DFT results

* MgHgCd₂Se₄ in I4̄2m: HSEsol high-frequency relative permittivity 6.20, lowest optical phonon frequency ω_opt(Γ) 38 1/cm, wavenumber of the highest vibrational mode at the Brillouin zone center with TO–LO splitting 300 1/cm
* strontianite (SrCO₃) in Pnma, (101) facet: r2SCAN surface formation energy 0.5 J m⁻²
* K3MoO4 in Pmn21: r2SCAN lowest optical phonon frequency ω_opt(Γ) 51 1/cm
* Ni₃(PO₄)(P₂O₇) in P2₁/c: HSE06 average volume per atom 12 Å3/atom
* Sc₂InS₄(201̄) slab in C2/m: r2SCAN ionization energy 5.5 eV
* CaYCo4 in F-43m: r2SCAN enthalpy of formation 0.0 eV atom⁻¹
* LiTi₃O₆ in C2/m: r2SCAN modulus of rigidity (G) 84 GPa, Young modulus 211 GPa
* Bi₃SbTe₆ in R3̄m: r2SCAN+rVV10 modulus of rigidity (G) 19 GPa, Young modulus 47 GPa
* Ca3AgSn3 in C2/m: r2SCAN ħω_p (r²SCAN) 2.53 eV, r2SCAN resistivity of a square wire of width 8 nm at 300 K 40.1 μΩ cm, r2SCAN electron-phonon resistivity at 77 K in the Ziman approximation 7.22 μΩ cm, r2SCAN Drude scattering time τ at 300 K 19.8 fs, relative temperature coefficient of the electron-phonon resistivity, d(ln ρ)/dT, at 300 K 0.351 % per K, resistivity anisotropy ρ_max/ρ_min (r2SCAN) 5.33
* NiTeO₄ in P2₁/c, temperature: 750: Boltzmann equation in r2SCAN (remark: without scattering by spins) average lattice thermal conductivity at 750 K from the Boltzmann transport equation with r2SCAN 6.85 W/m·K, smallest principal value of the lattice thermal conductivity tensor at 750 K from the Boltzmann transport equation with r²SCAN 5.70 W/m·K, κ_L anisotropy (max/min) at 750 K from the r²SCAN phonon BTE 1.57
* InPF₆(101̄1) slab in R3̄: r2SCAN+rVV10 surface formation energy 0.2 J m⁻²
* Y₄SeS₅ in C2/m: Boltzmann equation in r2SCAN relative coherence contribution to the lattice thermal conductivity at 300 K (BTE, r2SCAN) 3.00 %, κ_L anisotropy (max/min) at 300 K from the r²SCAN phonon BTE 4.45, smallest principal value of the lattice thermal conductivity tensor at 300 K from the Boltzmann transport equation with r²SCAN 1.49 W/m·K, mean ratio of phonon line width to phonon frequency at 300 K (DFT-BTE, r2SCAN) 1.30 %, r²SCAN-calculated mean κ_ph at 300 K 3.87 W/m·K
* orthorhombic SiS₂: HSE06+D3 enthalpy of formation -0.7 eV atom⁻¹ [experimental value: formation enthalpy -250.6 kJ/mol (298 K)]
* LiPbCl₃ in Cmc2₁: HSE06+D3 calculated lowest direct bandgap 4.70 eV, ρ 4.07 g/cm3, decomposition energy ΔE_d (compound minus competing phases) 82 meV per atom
* Ba2AgCoN2 in Pmmm: HSE06 calculated band gap 0.5 eV
* Hf₃GeO₈ in I4̄2m: HSE06 calculated lowest direct bandgap 6.57 eV, calculated energy gap including spin-orbit interaction 6.37 eV